{"compound": "ZrV3N4", "space_group": "Pm-3m", "system": "on the lattice of Hf3ZrN4", "method": "MACE-MPA-0 (machine-learned potential)", "shear modulus (VRH average) [GPa]": 43.68, "aggregate Young's modulus Y (VRH) [GPa]": 113.6, "second-order elastic constant C11 [GPa]": 120.6, "second-order elastic constant C12 [GPa]": 82.37, "second-order elastic constant C44 [GPa]": 75.25, "ν_VRH": 0.301}
{"compound": "VZn3", "space_group": "No. 221", "method": "MACE-MPA-0 (machine-learned potential)", "shear modulus (VRH average) [GPa]": 65.67, "aggregate Young's modulus Y (VRH) [GPa]": 168.3, "second-order elastic constant C11 [GPa]": 179.2, "second-order elastic constant C12 [GPa]": 103.0, "second-order elastic constant C44 [GPa]": 94.52, "ν_VRH": 0.281}